Calculated properties

Task: estimate the r²SCAN+rVV10 result for AlCuMg2Te4 in Pc, #7.
Answer: shear modulus 17 GPa and Young's modulus 47 GPa